Task: estimate the r2SCAN+rVV10 result for the lithium calcium iodide Li2CaI4 in Pmn21, orthorhombic.
Answer: formation energy -1.53 eV per atom

Task: estimate the r2SCAN+U result for KFeF4 in P-6m2.
Answer: density 2.08 g/cm³ and energy above competing phases 85 meV/atom

Q: What does r2SCAN+U give for the cesium iron oxide CsFe2O4 in Cm, monoclinic?
A: The largest atomic moment is 3.41 μB, the magnetisation is 0.00 T and the lead of parallel spins over the best other order is -160 meV per magnetic atom.

Q: What does r2SCAN+U give for Li2Mn2S3O12 in Cm, monoclinic?
A: The density is 2.89 g/cm³ and the energy above competing phases is 19 meV/atom.

Q: What does r2SCAN meta-GGA give for KAu4In4 in I422?
A: The volume is 26.2 Å³ per atom.

Task: estimate the G0W0@r2SCAN result for Cd3AsI3 in Cm, monoclinic (start: r²SCAN).
Answer: least direct gap by G0W0 from r2SCAN 2.04 eV and excess of the least direct gap over the band gap by G0W0 from r2SCAN 0.03 eV

Q: What does r2SCAN meta-GGA give for the uranium iron germanide U3Fe4Ge4 in Immm, orthorhombic?
A: The largest atomic moment is 2.69 μB, the magnetisation is 0.14 T and the size of the spin polarisation at Fermi level is 57 %.

Q: What does r2SCAN meta-GGA give for the thallium tin chloride Tl2SnCl6 in Fm-3m, cubic?
A: The bulk modulus is 18 GPa.

Q: What does DFT-LDA give for intermetallic Ti2Re4Fe7 in R-3m, rhombohedral?
A: The density is 13.26 g/cm³ and the states at Fermi level is 1.09 per eV per atom.

Q: What does r2SCAN+rVV10 give for the potassium manganese vanadium fluoride K2MnVF6 in R-3, rhombohedral?
A: The net magnetic moment is 0.20 μB per atom.

Q: What does r2SCAN meta-GGA give for the chromium sulfide Cr2S3 in P6322, hexagonal?
A: The formation energy is -0.96 eV per atom.
Experiment gives Cr2S3 (phase not stated) a formation enthalpy of -432.3 kJ/mol (298.15 K).

Q: What does r2SCAN meta-GGA give for VN2H2 in P-3m1 (remark: the magnetic order is undecided)?
A: The largest atomic moment is 0.88 μB, the magnetisation is 0.29 T and the lead of parallel spins over the best other order is 1 meV per magnetic atom.